First-principles data

Within r2SCAN meta-GGA, Ag at the Σ7 (21-30)[0001] symmetric tilt grain boundary in hcp Ru (substituting for Ru 2.1 Å from the boundary plane, one solute atom per 0.61 nm²) (remark: this method missed its lab check) is found to have an impurity segregation energy with respect to the substitutional position in bulk Ru (negative = attractive) of -0.43 eV.

Within LAK + defect scattering theory, Ti_i in Ni2Al3 in P-3m1 (remark: not checked against measurements) is found to have a direction-averaged residual resistivity per atomic percent in the dilute limit of 23.2 μΩ cm per at.%.

anatase-phase TiO2 with 1 Pb substituted for Ti and 1 O atom removed in a cell of 16 formula units (relaxed to zero stress, lowest-energy configuration sampled) was studied in DFT-LDA (remark: the same calculation in r2SCAN+rVV10 missed its lab check; the rutile cell is partly reconstructed; the rutile cell can't hold a distortion that may lower it; these methods wrongly put other TiO2 phases below rutile), where its total energy referenced to the rutile polymorph equals -32.0 meV per formula unit.

Within r2SCAN meta-GGA, Ni_Si at the Si core of the basal-plane 90° Shockley partial dislocation in silicon carbide in P63mc (4H polytype, Burgers vector 1/3⟨1-100⟩, line along ⟨11-20⟩, glide plane (0001), core structure: glide set, with the double-period reconstruction, one defect per 12.3 Å of line) is found to have a shortest interatomic distance from Ni in the bulk crystal (charge state -1) of 1.97 angstrom, a net charge on the nickel atom from Löwdin population analysis, for the bulk defect with total charge -1 of 1.12 e and a Hirshfeld-projected atomic moment of nickel in the bulk for defect charge -1 of 1.58 μ_B.

Within r2SCAN meta-GGA, copper interstitial at an intrinsic-type stacking fault with (111) fault plane in gallium antimonide in F-43m (in the q = +1 charge state) is found to have a Bader charge of Cu at the lowest-energy site in the fault of 0.08 e, a d_min(Cu–X) at the minimum-energy site in the fault, X = any neighbouring atom of 2.586 angstrom, a Q_Bader(Cu), far from the fault of 0.10 e and a nearest-neighbor distance of Cu far from the fault of 2.588 angstrom.

Within HSE06 on r²SCAN+rVV10 geometries, polar orthorhombic (Pca21) HfO2 with Al on 12.5% of the cation sites and compensating vacancies on 3.12% of the O sites (stress-free, one Hf28Al4O62 SQS, homogeneous ferroelectric reversal along the tetragonal-mediated path) (remark: not checked against measurements; a more distorted form of the stress-free polar phase is lower; the tetragonal structure is distorted; the reversed state isn't stable) is found to have a barrier for reaching the tetragonal structure of 14.6 meV per formula unit.

the elementary step SiOH* + * → OH* + Si* on W(110) was studied in rev-vdW-DF2 (remark: this method missed its lab check), where its forward barrier Ea,fwd, referenced to the adsorbed reactant equals 0.80 eV.

Within r²SCAN ΔSCF on r²SCAN+rVV10 geometries, an O atom (in C4H8O; bonded to C, and to Si of the surface) of reacted butanal (inserted into a surface Si-O bond) on dehydrated a-SiO2 (strained, exposed Si sites, 1.4 free OH nm⁻²) (θ = 0.69 nm⁻²) (remark: its lab check passed, but had no case like this; one small patch, and a learned potential made the glass; the surface is metastable, as it has a lower form; other products may be lower) is found to have an O 1s binding energy (referenced to the vacuum level of the adsorbate-free surface, calibrated to one measured line) of 538.05 eV, an O 1s binding energy shift relative to the substrate peak of -0.12 eV, an O 1s CLS in the initial-state approximation, relative to the substrate peak of 0.14 eV and a final-state component of the O 1s CLS (referenced to the substrate line) of -0.26 eV.

Within PBEsol on HSE06 geometries, the Zn_Ga-Zn_Ga associate in IGZO in P2/m (Ga and Zn ordered in rows, charge 0, spin 1, about C2h symmetry, nucleus: O with 1 Zn at 1.93 Å and 3 In at 2.17 to 2.20 Å, 2.92 Å from the atom with the most spin, mean of 2 alike) (remark: a mean over unlike nuclei or directions; not a gapped ground state in this method) is found to have a ¹⁷O A_iso of -2.45 MHz, an anisotropic ¹⁷O hyperfine coupling constant b (A∥ = a + 2b) of -4.92 MHz, an electric quadrupole interaction constant eQV_zz/h of O-17 of -1.45 MHz and a N↑ − N↓ in the atom's Voronoi cell of 0.065 electrons.

A vacancy of N next to a vacancy of Si in beta-Si3N4 in P63/m (on the N site with 3 Si neighbours at a mean 1.73 Å, net spin 0 μB at charge -1 and 1 μB at charge -2, in a metastable form at charge -1) was studied in HISS (remark: one charge is never the lowest (negative U); such values missed their lab check), where its Eem^vert (e⁻ capture, initial q = -1) equals 3.36 eV, its vertical optical ionization energy, electron to the conduction band, initial charge state -2 equals 5.38 eV, its vertical emission energy for radiative hole capture at charge state -2 equals 1.25 eV and its vertical optical ionization energy, hole to the valence band, initial charge state -1 equals 3.26 eV.

Within r2SCAN meta-GGA, polar orthorhombic (Pca21) ZrO2 with Sc on 6.25% of the cation sites and compensating vacancies on 1.56% of the O sites (biaxially strained (-3%) (001) film, single Zr30Sc2O63 SQS, coherent polarization reversal, O-crossing path through Pbcm (cation planes traversed)) (remark: not checked against measurements) is found to have a polarization switching barrier of 104.7 meV per formula unit, a ΔE between final and initial polarization states, E_final − E_initial, with dopants kept on their original sites of 1.4 meV per formula unit and a Ps along c (ΔP/2) of 65.0 μC/cm2.

Within HSE06 on r²SCAN geometries, an O atom (bonded to 1 In and 2 Ga at 1.84 to 2.15 Å) in amorphous mixed oxide of indium, gallium and zinc in the atomic proportions 1:1:2 (quenched structure 6, no defects) (remark: such values missed their lab check; a learned potential made the glass) is found to have a C_Q(¹⁷O) of -4.24 MHz.